First-principles data

Q: What does PBEsol give for Al_Si in Co1 Fe4 Ir1 Si2 (P-4m2, #115) (site fraction 1/8) (remark: doubtful: the average over energy may be far from the value at the Fermi level itself, and can even change the other way)?
A: The near-Fermi-level density of states (DOS, window half-width ≈ 0.4 eV) is 0.576 states/eV per atom and the spin polarization around the Fermi energy is -9.54 %.

Q: What does PBEsol give for V_Sr^{0} (site 3 of 3) in Bi3 O1 Sr5 (Fmmm, #69) (36-atom cell, μ_i = μ_i(pure element))?
A: The ΔE_f is 3.00 eV.

Q: What does optB88-vdW give for Pb_In in Ag1 In3 Rh2 Y3 (P-62m, #189) (16.7% Pb doping)?
A: The near-Fermi-level density of states (DOS, window half-width ≈ 0.4 eV) is 0.587 states/eV per atom.

Q: What does LAK give for the (11-20) surface of CdAl4As4Se (R3m) (8.1 Å film)?
A: The ionization potential is 5.75 eV.

Q: What does GW (G₀W₀@r²SCAN) give for As2 Cd1 La2 O2 Zn1 (P-4m2, #115)?
A: The calculated max. energy gap near E_F is 1.760 eV and the calculated gap between the highest occupied and lowest unoccupied levels is 1.760 eV.

Task: estimate the rVV10 result for a sheet of Hf2ZrS4Se2 (C2) (3 layers).
Answer: energy of cleavage 0.39 J/m^2

Task: estimate the HSE06 result for Au1 Ge1 Y1 (Cmc2_1, #36) (remark: doubtful: the average over energy may be far from the value at the Fermi level itself, and can even change the other way).
Answer: near-Fermi-level density of states (DOS, window half-width ≈ 0.4 eV) 0.283 states/eV per atom

Q: What does HSE06 give for a neutral Te-on-As antisite in CrAsTe (P213) (24-atom cell)?
A: The calculated max. energy gap near E_F is 0.822 eV, the calculated gap between the highest occupied and lowest unoccupied levels is 0.000 eV, the net spin magnetic moment per cell is 25 μB and the largest local magnetic moment (spin contribution) is 3.374 μB.

Q: What does LDA give for a 2D form of Bi5 Sb1 Se3 Te6 (remark: doubtful)?
A: The ionization potential is 5.66 eV.

Q: What does r²SCAN give for Pd substituting for Ir in La2IrGe3 (Fmmm) (1 in 4)?
A: The substitution energy is -0.33 eV.

Q: What does optB88-vdW give for IrRh7 (Fm-3m)?
A: The near-Fermi-level density of states (DOS, window half-width ≈ 0.4 eV) is 1.323 states/eV per atom.

Q: What does r²SCAN give for the (10-10) surface of PtNi5 (P-3m1) (8.9 Å film)?
A: The mean NN distance is 2.426 angstrom, the slab thickness between the outermost nuclei is 7.686 angstrom and the shortest nearest-neighbor distance is 2.390 angstrom.

Q: What does PBEsol give for V_Ni^{0} in B2 Co1 N2 Ni1 Y2 (P-4m2, #115) (32 atoms per supercell)?
A: The near-Fermi-level density of states (DOS, window half-width ≈ 0.4 eV) is 0.330 states/eV per atom.

Task: estimate the HSE06 result for the (11-20) surface of BaMgPdAl (R3m) (8.9 Å film).
Answer: calculated energy gap 0.00 eV

Task: estimate the r²SCAN+SOC result for the (111) facet of Ga1 In8 Pt3 (Pm-3m, #221) (3.7 Å thick layer) (remark: doubtful: it includes the strain energy of another functional's geometry).
Answer: specific surface energy 0.75 J/m^2

Q: What does PBEsol give for Ag1 Al1 S4 Zn2 (I-42m, #121)?
A: The directional harmonic mean hole mass ⟨1/m_h*⟩⁻¹ is 0.529 m_e, the shear modulus (VRH average) is 27.88 GPa, the VRH-averaged elastic modulus E is 74.65 GPa, the elastic constant C11 is 100.3 GPa, the elastic constant C12 is 65.13 GPa and the elastic constant C13 is 66.05 GPa.

Q: What does r²SCAN+rVV10 give for Bi substituting for Si in Hf5Si3 (P63/mcm) (1 in 12)?
A: The near-Fermi-level density of states (DOS, window half-width ≈ 0.4 eV) is 0.477 states/eV per atom.

Task: estimate the HSE06 result for the (101) facet of Co1 Hf5 Ru4 (P4/mmm, #123) (6.3 Å thick layer) (remark: doubtful: it includes the strain energy of another functional's geometry).
Answer: specific surface energy 2.78 J/m^2

Task: estimate the PBEsol result for Ta_Ti in Co1 Ir1 Ti2 (R-3m, #166) (site fraction 1/16).
Answer: length of lattice vector a 4.285 angstrom, c-axis lattice parameter 10.50 angstrom, mean distance between the dopant and its 8 nearest neighbours 2.644 angstrom and change in average atomic volume 0.711 %

Task: estimate the HSE06 result for B1 Ir6 Sc2 (Fm-3m, #225).
Answer: formation energy -0.92 eV per atom

Task: estimate the PET-OMAD-S (machine-learned potential) result for V_Ge^{0} in As4 Ge1 Hg2 Sn1 (I-4, #82) (32-atom cell, μ_i = μ_i(pure element)).
Answer: ΔE_f 1.59 eV

Task: estimate the PBEsol result for the (010) facet of Ga1 Pt2 Zr2 (C2/c, #15) (11.2 Å thick layer).
Answer: calculated energy gap 0.00 eV

Task: estimate the HISS result for Ga1 In1 S2 (P2_1/m, #11).
Answer: calculated minimum direct band gap 2.232 eV

Q: What does r²SCAN give for a neutral O interstitial in BaOsFeO6 (P312) (27-atom cell)?
A: The near-Fermi-level density of states (DOS, window half-width ≈ 0.4 eV) is 0.319 states/eV per atom, the spin polarization around the Fermi energy is -44.07 %, the net spin magnetic moment per cell is 7.998 μB and the largest local magnetic moment (spin contribution) is 1.545 μB.